* hexagonal Ba-In-Ga compound Ba3In3Ga2 (P63/mmc), neutral vacant Ga site (Vac_Ga), pure-element reservoirs, 32-atom supercell: PET-OMAD-S (machine-learned potential) ΔEf 1.1 eV
* trigonal HfZr3S7Se (P3m1), neutral vacant Zr site (Vac_Zr) (site 1 of 3), pure-element reservoirs, 36-atom supercell: rev-vdW-DF2 ΔEf 7.2 eV
* tetragonal niobium vanadium silicide (Nb2VSi2) (P4/mbm), neutral vacant Si site (Va_Si), pure-element reservoirs, 30-atom supercell: r2SCAN+SOC ΔEf 2.7 eV
* rhombohedral SiGe (R3), neutral H interstitial (H_i), Si-rich environment, 48 atoms per supercell: LAK (remark: doubtful: it includes the strain energy of another functional's geometry) ΔEf 1.6 eV
* rhombohedral Sc2GeSe (R-3m), neutral B interstitial (B_i), pure-element reservoirs, 28-atom supercell: DFT-r2SCAN ΔEf 1.0 eV
* rhombohedral Ti2Pt2GeSi (R3m), neutral vacant Ge site (Vac_Ge) (site 2 of 2), pure-element reservoirs, 48-atom supercell: DFT-HSE06 (remark: doubtful: it includes the strain energy of another functional's geometry) ΔEf 4.5 eV
* cubic yttrium indium nitride (YIn3N4) (Pm-3m), neutral vacant In site (Vac_In), pure-element reservoirs, 32-atom supercell: PET-MAD-S 1.6 (machine-learned potential) ΔEf 4.4 eV
* trigonal SrCuTeO6 (P312), neutral Sr self-interstitial (Sr_i), pure-element reservoirs, 27-atom supercell: r2SCAN+D3(BJ) ΔEf -6.8 eV
* monoclinic Cs-Rb-Ag-Bi compound Cs3RbAg2Bi2 (Pm), neutral Ar interstitial (Ar_i), pure-element reservoirs, 32-atom supercell: PET-OMat-S (machine-learned potential) ΔEf 0.5 eV
* trigonal hafnium zirconium palladium antimonide (Hf3Zr3PdSb2) (P31m), neutral antisite Hf on the Zr sublattice (Hf_Zr), pure-element reservoirs, 27-atom supercell: PET-MAD-S 1.6 (machine-learned potential) ΔEf 0.4 eV
* RuAl12 (Im-3), neutral Al vacancy, 26-atom cell, Al-rich: r2SCAN+rVV10+SOC (remark: doubtful: it includes the strain energy of another functional's geometry) ΔEf 1.0 eV
* NbSnPt2S8 (C2/m), neutral Pt-on-S antisite (site 2 of 4), 24-atom cell, from the pure elements: DFT-HSE06 (remark: doubtful: it includes the strain energy of another functional's geometry) ΔEf 1.0 eV
* CaAgAl6 (P4/mmm), neutral Ca vacancy, 32-atom cell, from the pure elements: DFT (LDA) (remark: doubtful: it includes the strain energy of another functional's geometry) ΔEf 2.7 eV
* Mo3S3Br (R-3), neutral Mo vacancy, 28-atom cell, from the pure elements: DFT-r2SCAN ΔEf 2.2 eV
* RaCdSbF (P4/nmm), neutral Ra-on-Cd antisite, 32-atom cell, from the pure elements: DFT-PBEsol (remark: doubtful) ΔEf 1.0 eV
* monoclinic HfTi2SiO8 (P2), neutral vacant O site (Vac_O) (next to 1 Si and 2 Ti), pure-element reservoirs, 24-atom supercell: MACE-MPA-0 (machine-learned potential) ΔEf 5.2 eV
* rhombohedral Mg2STe (R3m), neutral vacant S site (Vac_S), pure-element reservoirs, 64-atom supercell: MS0 (remark: doubtful: it includes the strain energy of another functional's geometry) ΔEf 4.6 eV
* HfRhPdSn (F-43m), neutral Hf vacancy, 32-atom cell, from the pure elements: DFT-PBEsol ΔEf 2.2 eV
* rhombohedral GaAl3As2Sb2 (R3m), neutral antisite Ga on the Sb sublattice (Ga_Sb) (next to 3 Al and 1 Ga), pure-element reservoirs, 32-atom supercell: LAK (remark: doubtful: it includes the strain energy of another functional's geometry) ΔEf 1.5 eV
* orthorhombic Zr5C4N (Immm), neutral vacant C site (Vac_C) (site 2 of 2), pure-element reservoirs, 30-atom supercell: DFT-r2SCAN ΔEf 1.6 eV
* monoclinic CsKNiC4N4 (C2/c), neutral vacant K site (Vac_K), pure-element reservoirs, 44-atom supercell: r2SCAN+rVV10 (remark: doubtful: it includes the strain energy of another functional's geometry) ΔEf 5.0 eV
* trigonal thallium cadmium chromium chloride (TlCdCrCl6) (P312), neutral Cl self-interstitial (Cl_i), pure-element reservoirs, 27-atom supercell: r2SCAN+rVV10 (remark: doubtful: it includes the strain energy of another functional's geometry) ΔEf 0.8 eV
* Ga4Al3As7 (P1), neutral As-on-Ga antisite (site 2 of 2), 42-atom cell, from the pure elements: DFT-HSE06 (remark: doubtful: it includes the strain energy of another functional's geometry) ΔEf 2.5 eV
* tetragonal vanadium sulfide (V2S) (P4/nmm), neutral antisite S on the vanadium sublattice (S_V) (14-fold site), V-rich environment, 24 atoms per supercell: mBEEF (remark: doubtful: it includes the strain energy of another functional's geometry) ΔEf 3.1 eV
* orthorhombic rubidium copper bromide (RbCu2Br3) (Cmcm), neutral Cu self-interstitial (Cu_i), pure-element reservoirs, 24-atom supercell: r2SCAN+D3(BJ) (remark: doubtful: it includes the strain energy of another functional's geometry) ΔEf 2.4 eV
* Mg3Ga2GeO8 (Cm), neutral O vacancy (site 1 of 8), 28-atom cell, from the pure elements: DFT-r2SCAN ΔEf 4.8 eV
* rhombohedral copper zinc gallium selenide (CuZn2GaSe4) (R3m), neutral vacant Zn site (Vac_Zn) (site 2 of 2), pure-element reservoirs, 32-atom supercell: r2SCAN+D4 ΔEf 0.2 eV
* V6Ge2P (P31m), neutral V-on-Ge antisite, 27-atom cell, from the pure elements: DFT (LDA) (remark: doubtful: it includes the strain energy of another functional's geometry) ΔEf 1.4 eV
* orthorhombic Ge7C (Imm2), neutral Cu interstitial (Cu_i), C-rich environment, 32 atoms per supercell: r2SCAN+rVV10 ΔEf 1.1 eV
* NiAl7 (Fm-3m), neutral Al vacancy (next to 12 Al), 64-atom cell, Al-rich: SevenNet-l3i5 (machine-learned potential) ΔEf -0.2 eV
* monoclinic Ga4Al2P3As3 (Pm), neutral antisite Al on the Ga sublattice (Al_Ga) (next to 2 As and 2 P), pure-element reservoirs, 24-atom supercell: DFT-PBEsol ΔEf -0.3 eV
* Ag4Cu (C2/m), neutral Ag vacancy, 30-atom cell, Cu-rich: PET-OMat-S (machine-learned potential) ΔEf 0.8 eV